Computed values

We ran SevenNet-0 (machine-learned potential) on RbKBr2F2 [Cmcm, no. 63] and found that its highest Γ-point phonon frequency of the simulation cell is 302.7 cm^-1 and its KBrF–RbBrF mixing energy (I4/mmm endmembers as reference) is 3.840 meV atom⁻¹.
When ZrTiTa2Si2 [P4mm, no. 99] is calculated with PET-OMat-S (machine-learned potential), the highest Γ-point phonon frequency of the simulation cell is 374.8 cm^-1 and the ZrTaSi–TiTaSi mixing energy (P4/nmm endmembers as reference) is 11.46 meV atom⁻¹.
We ran WC on Cs2Rb2AuIBr2 [Cmmm, no. 65] and found that its highest Γ-point phonon frequency of the simulation cell is 89.72 cm^-1 and its Cs2Rb2AuBr3–Cs2Rb2AuI3 mixing energy (Cmmm endmembers as reference) is 7.479 meV atom⁻¹.
We ran hybrid DFT (HSE06) on C3Si5 [I-42m] and found that its highest Γ-point phonon frequency of the simulation cell is 755.1 cm^-1.
We ran DFT (r2SCAN) on BaSr3Ca4Sb4 [Amm2, no. 38] and found that its highest Γ-point phonon frequency of the simulation cell is 227.2 cm^-1 and its SrCaSb–BaCaSb mixing energy (I4/mmm endmembers as reference) is 5.337 meV atom⁻¹.
When Na2LiH3I2ClBr3 [P1] is calculated with DFT (PBEsol), the highest Γ-point phonon frequency of the simulation cell is 2109 cm^-1.
We ran PET-MAD-S 1.6 (machine-learned potential) on Sn3GeC2Pb2 [R3m, no. 160] and found that its highest Γ-point phonon frequency of the simulation cell is 714.5 cm^-1.
We ran HSEsol on AgPbBr2Cl [Pm, no. 6] and found that its highest Γ-point phonon frequency of the simulation cell is 177.7 cm^-1 and its AgPbBr3–AgPbCl3 mixing energy (Pm endmembers as reference) is 3.333 meV atom⁻¹.
When double perovskite Na2LiAlH6 is calculated with DFT (r2SCAN), the highest Γ-point phonon frequency of the simulation cell is 1703 cm^-1.
We ran hybrid DFT (HSE06) on GaAlB2AsP3 [Pm, no. 6] and found that its highest Γ-point phonon frequency of the simulation cell is 731.4 cm^-1 and its GaAlB2P4–GaAlB2As4 mixing energy (Pm endmembers as reference) is -32.87 meV atom⁻¹.
When NiO (nickelous oxide) [R-3m, no. 166] (uniaxial strain ε = -3% along [1-100]) is calculated with DFT (LDA), the highest Γ-point phonon frequency of the simulation cell is 436.8 cm^-1, the highest spin moment of any atom is 1.190 μB, the ΔE vs. the undeformed cell is 4.043 meV atom⁻¹ and the uniaxial normal stress (compression negative) is -4.925 GPa. In experiments on unstrained NiO (NaCl type, rhombohedrally distorted, R-3m), the ordered moment is 1.8 μB (for Ni).
We ran DFT (PBEsol) on indium monoantimonide-I and found that its highest Γ-point phonon frequency of the simulation cell is 171.6 cm^-1.
When GaAlSe3 [Cc] (on the lattice of GaAlS3) is calculated with DFT (r2SCAN), the highest Γ-point phonon frequency of the simulation cell is 440.2 cm^-1.
When Ba6CoNi2Ge3 [Cm, no. 8] is calculated with PET-OMat-S (machine-learned potential), the highest Γ-point phonon frequency of the simulation cell is 185.7 cm^-1 and the Ba2NiGe–Ba2CoGe mixing energy (R3m endmembers as reference) is 0.209 meV atom⁻¹.
We ran DFT (r2SCAN) on Fe4AsP [Imma] (remark: not the ground state; doubtful) and found that its highest Γ-point phonon frequency of the simulation cell is 333.6 cm^-1.
We ran DFT (r2SCAN) on Pd3Ni3Cu2AuIn3 [P-1, no. 2] and found that its highest Γ-point phonon frequency of the simulation cell is 229.4 cm^-1 and its PdNiAuIn–PdNiCuIn mixing energy (Pmmm endmembers as reference) is 9.757 meV atom⁻¹.